DFT results

## wurtzite carborundum, ε_[11-20] = +0.5%, uniaxial
DFT (PBEsol) results
elastic strain energy: 0.355 meV atom⁻¹
uniaxial stress (tension positive): 2.354 GPa

## Cd2 Hg1 Se4 Zn1 [P-4m2]
r2SCAN meta-GGA results
harmonic average of the effective mass of holes over crystal directions: 0.171 m_0